Calculated properties

According to DD-PBE0 on r2SCAN geometries, an extra W atom in amorphous SiO2 (charge +1, mean over cells) (remark: the same calculation in r2SCAN missed its lab check; a learned potential made the glass; an electronic state is unsure) has an E<sub>m</sub> (10 Å, from lowest-energy site) of 1.76 eV.
According to r2SCAN, magnesium interstitial in amorphous WO<sub>3</sub> (charge state q = +2, arithmetic mean over cells) (remark: not checked against measurements; a learned potential made the glass; a saddle is unconfirmed) has an E<sub>m</sub> (10 Å, from lowest-energy site) of 2.02 eV.
At the r2SCAN+rVV10 on r2SCAN geometries level, an extra Sr atom in amorphous Ta2O5 (charge +2, mean over cells) (remark: not checked against measurements; a learned potential made the glass; a lower path may be missing) shows an E<sub>m</sub> (10 Å, from lowest-energy site) of 3.02 eV.
According to DD-PBE0 on r2SCAN geometries, an extra Mo atom in densified amorphous SiO2 (charge 0, mean over cells) (remark: not checked against measurements; the glass is a bond-switching model) has an E<sub>m</sub> (10 Å, from lowest-energy site) of 2.60 eV.
According to DD-PBE0 on r2SCAN geometries, an extra W atom in organosilicate glass (SiCOH) with one methyl group to three Si (charge state q = 0, arithmetic mean over cells) (remark: not checked against measurements; the glass is a bond-switching model; an electronic state is unsure; a saddle is unconfirmed; a lower path may be missing) has an E<sub>m</sub> (10 Å, from lowest-energy site) of 3.81 eV.
According to DD-PBE0 on r2SCAN geometries, an interstitial Sc impurity in hydrogenated silicon nitride dielectric (amorphous SiN:H, [H] = 20 at.%) (charge state q = +1, arithmetic mean over cells) (remark: not checked against measurements; the glass is a bond-switching model; a lower path may be missing; the guest binds to a flaw of the glass in some cells) has an E<sub>m</sub> (10 Å, from lowest-energy site) of 3.74 eV.
According to DD-PBE0 on r2SCAN geometries, lithium interstitial in amorphous HfAl<sub>2</sub>O<sub>5</sub> (charge state q = +1, arithmetic mean over cells) (remark: not checked against measurements; a learned potential made the glass) has an E<sub>m</sub> (10 Å, from lowest-energy site) of 1.91 eV.
At the HSE06 on r2SCAN geometries level, rhodium interstitial in amorphous MgAl<sub>2</sub>O<sub>4</sub> (charge state q = 0, arithmetic mean over cells) (remark: not checked against measurements; a learned potential made the glass; a lower path may be missing) shows an E<sub>m</sub> (10 Å, from lowest-energy site) of 2.18 eV.
According to r2SCAN+rVV10 on r2SCAN geometries, iridium interstitial in amorphous MgSiO<sub>3</sub> (charge state q = +1, arithmetic mean over cells) (remark: not checked against measurements; a learned potential made the glass) has an E<sub>m</sub> (10 Å, from lowest-energy site) of 2.63 eV.
According to r2SCAN, an extra Ir atom in amorphous Hf2Si2O5N2 (charge +1, mean over cells) (remark: not checked against measurements; a learned potential made the glass; a lower path may be missing) has an E<sub>m</sub> (10 Å, from lowest-energy site) of 3.19 eV.
At the HSE06 on r2SCAN geometries level, nickel interstitial in amorphous Al<sub>2</sub>SiO<sub>5</sub> (charge state q = 0, arithmetic mean over cells) (remark: not checked against measurements; a learned potential made the glass) shows an E<sub>m</sub> (10 Å, from lowest-energy site) of 1.68 eV.
At the PBEsol on r2SCAN geometries level, an extra Na atom in amorphous GeS2 (charge +1, mean over cells) (remark: not checked against measurements; a learned potential made the glass; the guest binds to a flaw of the glass in some cells) shows an E<sub>m</sub> (10 Å, from lowest-energy site) of 0.39 eV.
According to r2SCAN+rVV10 on r2SCAN geometries, interstitial La in Si-rich a-SiN:H (13 at.% H) (charge state q = +1, arithmetic mean over cells) (remark: not checked against measurements; the glass is a bond-switching model) has an E<sub>m</sub> (10 Å, from lowest-energy site) of 3.27 eV.
At the r2SCAN+rVV10 on r2SCAN geometries level, strontium interstitial in amorphous HfO<sub>2</sub> (charge state q = +2, arithmetic mean over cells) (remark: not checked against measurements; a learned potential made the glass; a lower path may be missing; a saddle is unconfirmed; the glass settles at the lowest site, which raises the barrier) shows an E<sub>m</sub> (10 Å, from lowest-energy site) of 6.26 eV.
According to r2SCAN+rVV10 on r2SCAN geometries, iridium interstitial in amorphous Zn<sub>2</sub>SiO<sub>4</sub> (charge state q = 0, arithmetic mean over cells) (remark: not checked against measurements; a learned potential made the glass; charge or spin leaves the guest in some cells) has an E<sub>m</sub> (10 Å, from lowest-energy site) of 2.49 eV.
At the r2SCAN level, Pd dissolved interstitially in a-SiCN:H with 39% H (charge state q = 0, arithmetic mean over cells) (remark: not checked against measurements; the glass is a bond-switching model) shows an E<sub>m</sub> (10 Å, from lowest-energy site) of 1.61 eV.
At the PBEsol on r2SCAN geometries level, an extra Li atom in amorphous HfO2 (charge +1, mean over cells) (remark: not checked against measurements; a learned potential made the glass; a lower path may be missing) shows an E<sub>m</sub> (10 Å, from lowest-energy site) of 1.83 eV.
According to DD-PBE0 on r2SCAN geometries, cobalt interstitial in amorphous GeO<sub>2</sub> (charge state q = 0, arithmetic mean over cells) (remark: not checked against measurements; a learned potential made the glass) has an E<sub>m</sub> (10 Å, from lowest-energy site) of 3.80 eV.
According to HSE06 on r2SCAN geometries, cobalt interstitial in amorphous Ge<sub>2</sub>As<sub>3</sub>Se<sub>5</sub> (charge state q = +1, arithmetic mean over cells) (remark: not checked against measurements; a learned potential made the glass; the guest binds to a flaw of the glass in some cells) has an E<sub>m</sub> (10 Å, from lowest-energy site) of 1.11 eV.
At the PBEsol on r2SCAN geometries level, an extra Ag atom in amorphous Al3O3N (charge +1, mean over cells) (remark: not checked against measurements; a learned potential made the glass; a lower path may be missing) shows an E<sub>m</sub> (10 Å, from lowest-energy site) of 2.39 eV.
At the PBEsol on r2SCAN geometries level, cobalt interstitial in amorphous HfAl<sub>2</sub>O<sub>5</sub> (charge state q = +2, arithmetic mean over cells) (remark: not checked against measurements; a learned potential made the glass; an electronic state is unsure; a lower path may be missing) shows an E<sub>m</sub> (10 Å, from lowest-energy site) of 2.08 eV.
According to DD-PBE0 on r2SCAN geometries, hafnium interstitial in amorphous InGaZnO<sub>4</sub> (charge state q = +4, arithmetic mean over cells) (remark: not checked against measurements; a learned potential made the glass; a lower path may be missing) has an E<sub>m</sub> (10 Å, from lowest-energy site) of 4.48 eV.
At the PBEsol on r2SCAN geometries level, interstitially incorporated Ag in H-containing amorphous SiOCN (11% H) (charge state q = 0, arithmetic mean over cells) (remark: not checked against measurements; the glass is a bond-switching model) shows an E<sub>m</sub> (10 Å, from lowest-energy site) of 0.93 eV.
According to PBEsol on r2SCAN geometries, an extra Pt atom in organosilicate glass (SiCOH) with CH<sub>2</sub> as a quarter of its bridges (charge state q = 0, arithmetic mean over cells) (remark: not checked against measurements; the glass is a bond-switching model; a lower path may be missing) has an E<sub>m</sub> (10 Å, from lowest-energy site) of 1.95 eV.